First-principles data

1. amorphous tantalum tungsten oxide (Ta₀.₈₅W₀.₁₅O₂.₅₇₅): r2SCAN+rVV10 (remark: a learned potential made the glass) density d 6.90 g cm⁻³
2. amorphous Sb9Ge6S79Se6: r2SCAN+rVV10 (remark: a learned potential made the glass) volumetric mass density 2.755 g cm⁻³, E 12.919 GPa, mean coordination number (MCN) 2.235, mean bond length ⟨d⟩ 2.230 Å, formation energy per atom -0.023 eV/atom
3. amorphous bismuth niobium aluminum oxide (Bi₀.₆₃Nb₀.₂₅Al₀.₁₂O₁.₇₅): r2SCAN+rVV10 (remark: a learned potential made the glass) density d 7.01 g cm⁻³
4. amorphous Se-Ga-Te (23 at.% Ga and 7 at.% Te, balance Se): r2SCAN+rVV10 (remark: a learned potential made the glass) density d 4.64 g cm⁻³
5. amorphous Te-Sb-Se (15 at.% Sb and 10 at.% Se, balance Te): r2SCAN+rVV10 (remark: a learned potential made the glass) volumetric mass density 5.758 g cm⁻³, E 20.250 GPa, mean coordination number (MCN) 2.450, mean bond length ⟨d⟩ 2.844 Å, formation energy per atom 0.053 eV/atom
6. amorphous Se-Sb-As-Ge (13 at.% Sb, 6 at.% As and 6 at.% Ge, balance Se): r2SCAN+rVV10 (remark: a learned potential made the glass) volumetric mass density 4.592 g cm⁻³, E 15.218 GPa, mean coordination number (MCN) 2.350, mean bond length ⟨d⟩ 2.473 Å, formation energy per atom -0.061 eV/atom
7. Al-Hf-Ta-O glass (cation ratio Al:Hf:Ta = 54:32:14): r2SCAN+rVV10 (remark: a learned potential made the glass) density d 6.31 g cm⁻³
8. amorphous Ge35Te44Se21: r2SCAN+rVV10 (remark: a learned potential made the glass) density d 5.07 g cm⁻³
9. amorphous S-Sb (38 at.% Sb, balance S): r2SCAN+rVV10 (remark: a learned potential made the glass) density d 3.98 g cm⁻³
10. amorphous IGZO (Ga:In:Zn = 36:32:32): r2SCAN+rVV10 (remark: a learned potential made the glass) density d 5.81 g cm⁻³
11. amorphous aluminum titanium oxide (Al₀.₆₁Ti₀.₃₉O₁.₆₉₅): r2SCAN+rVV10 (remark: a learned potential made the glass) density d 3.57 g cm⁻³
12. amorphous Ni-Y (23 at.% Y, balance Ni): r2SCAN (remark: a learned potential made the glass) density d 7.52 g cm⁻³
13. amorphous aluminum silicon scandium oxide (Al₀.₆₃Si₀.₂₁Sc₀.₁₆O₁.₆₀₅): a learned potential volumetric mass density 2.910 g cm⁻³, number of atoms per unit volume 81.855 atoms/nm³, mean cation coordination number 4.552
14. amorphous As54Te46: a learned potential volumetric mass density 5.284 g cm⁻³, number of atoms per unit volume 32.090 atoms/nm³, average CN 2.663
15. amorphous zinc tin magnesium oxide (Zn₀.₃₉Sn₀.₃₁Mg₀.₃O₁.₃₁): r2SCAN+rVV10 (remark: a learned potential made the glass) volumetric mass density 5.437 g cm⁻³, E 123.375 GPa, mean cation coordination number 5.027, mean bond length ⟨d⟩ 2.037 Å, formation energy per atom -1.999 eV/atom
16. amorphous tin zinc gallium oxide (Sn₀.₄₁Zn₀.₃₉Ga₀.₂O₁.₅₁): r2SCAN+rVV10 (remark: a learned potential made the glass) volumetric mass density 6.049 g cm⁻³, E 115.725 GPa, mean cation coordination number 5.015, mean bond length ⟨d⟩ 2.008 Å, formation energy per atom -1.752 eV/atom
17. Si-Al-Ti-O glass (cation ratio Si:Al:Ti = 58:33:9): r2SCAN+rVV10 (remark: a learned potential made the glass) density d 2.51 g cm⁻³
18. amorphous SiBAlZrON (11.3 at.% Si, 10.9 at.% B, 10.5 at.% Al, 6.2 at.% Zr, 49.5 at.% O and 11.6 at.% N): r2SCAN+rVV10 (remark: a learned potential made the glass) volumetric mass density 3.005 g cm⁻³, E 91.837 GPa, mean cation coordination number 4.038, mean bond length ⟨d⟩ 1.755 Å, formation energy per atom -2.605 eV/atom
19. an amorphous solid of 50.4% CaO, 27.3% Al2O3, 9.2% BaO, 2.2% Y2O3, 4.8% B2O3, 6.2% MgO by moles: r2SCAN+rVV10 (remark: a learned potential made the glass) density d 3.29 g cm⁻³
20. amorphous Al59Si27Ti14 oxide: r2SCAN+rVV10 (remark: a learned potential made the glass) volumetric mass density 2.945 g cm⁻³, E 111.195 GPa, mean cation coordination number 4.462, mean bond length ⟨d⟩ 1.780 Å, formation energy per atom -3.117 eV/atom
21. amorphous Te-Ge-Sb (40 at.% Ge and 9 at.% Sb, balance Te): r2SCAN+rVV10 (remark: a learned potential made the glass) density d 5.62 g cm⁻³
22. amorphous Co-Hf-B (16 at.% Hf and 14 at.% B, balance Co): r2SCAN (remark: a learned potential made the glass) density d 10.2 g cm⁻³
23. amorphous indium zinc tin germanium oxide (In₀.₃Zn₀.₂₉Sn₀.₂₇Ge₀.₁₄O₁.₅₆): r2SCAN+rVV10 (remark: a learned potential made the glass) density d 6.15 g cm⁻³
24. amorphous Fe-B-Nb (13 at.% B and 5 at.% Nb, balance Fe): r2SCAN (remark: a learned potential made the glass; some cells are partly ordered) density d 7.54 g cm⁻³
25. amorphous aluminum zirconium oxide (Al₀.₇₈Zr₀.₂₂O₁.₆₁): r2SCAN+rVV10 (remark: a learned potential made the glass) volumetric mass density 3.825 g cm⁻³, E 149.744 GPa, mean cation coordination number 5.069, mean bond length ⟨d⟩ 1.901 Å, formation energy per atom -3.321 eV/atom
26. amorphous AlScON (38.8 at.% Al, 4.3 at.% Sc, 41.6 at.% O and 15.4 at.% N): r2SCAN+rVV10 (remark: a learned potential made the glass) density d 3.20 g cm⁻³
27. amorphous Si50B31Ti19 oxide: r2SCAN+rVV10 (remark: a learned potential made the glass) volumetric mass density 2.369 g cm⁻³, E 48.690 GPa, mean cation coordination number 3.812, mean bond length ⟨d⟩ 1.607 Å, formation energy per atom -2.892 eV/atom
28. amorphous Te-Ge-Se-Sn (28 at.% Ge, 21 at.% Se and 6 at.% Sn, balance Te): r2SCAN+rVV10 (remark: a learned potential made the glass) density d 5.24 g cm⁻³
29. amorphous titanium bismuth silicon niobium oxide (Ti₀.₆₃Bi₀.₁₅Si₀.₁₃Nb₀.₀₉O₁.₉₇): r2SCAN+rVV10 (remark: a learned potential made the glass) volumetric mass density 4.655 g cm⁻³, E 97.762 GPa, mean cation coordination number 5.430, mean bond length ⟨d⟩ 1.973 Å, formation energy per atom -2.959 eV/atom
30. amorphous tantalum hafnium oxide (Ta₀.₈Hf₀.₂O₂.₄): r2SCAN+rVV10 (remark: a learned potential made the glass) density d 7.86 g cm⁻³
31. amorphous SiAlON (28.7 at.% Si, 13.5 at.% Al, 18.5 at.% O and 39.3 at.% N): r2SCAN+rVV10 (remark: a learned potential made the glass) volumetric mass density 2.925 g cm⁻³, E 196.775 GPa, mean cation coordination number 4.075, mean bond length ⟨d⟩ 1.764 Å, formation energy per atom -1.684 eV/atom
32. amorphous silicon magnesium yttrium oxide (Si₀.₅Mg₀.₂₇Y₀.₂₃O₁.₆₁₅): r2SCAN+rVV10 (remark: a learned potential made the glass) density d 3.39 g cm⁻³